{"formula": "1T-hafnium disulphide", "sg": "P-3m1", "case": "Te_S", "xc": "DD-RSH-CAM", "d_min(Te–S), q = +4 [Å]": 2.42, "off-center distance of the Te dopant, charge state +4 [Å]": 1.30, "d_min(Te–Hf), q = 0 [Å]": 2.86, "off-center distance of the Te dopant, charge state 0 [Å]": 0.37}